First-principles data

tetragonal CdMg2CaTe4 (space group I4/mmm, No. 139) / DFT (PBEsol) / formation energy -0.8 eV atom⁻¹
Cr2Rh3Zn (space group P4/mmm) / optB86b-vdW (remark: doubtful: it includes the strain energy of another functional's geometry) / formation energy -0.1 eV atom⁻¹
monoclinic Sc6GeTe4S (space group C2/m, No. 12) / DFT (r2SCAN) / formation energy -1.4 eV atom⁻¹
rhombohedral Al12Ni3CoTa8 (space group R-3m, No. 166) / BEEF-vdW / formation energy -0.5 eV atom⁻¹